Simulation summary

Task: estimate the DFT (PBEsol) result for Nb3MoCo3Al (space group P-6m2).
Answer: density of states within about 0.2 eV of the Fermi energy 0.823 states/eV per atom